Computed values

formula  space group  theory  net spin moment [μB per atom]
orthorhombic CuSc$_{2}$GaO$_{6}$  Ibca  r²SCAN+U  0.00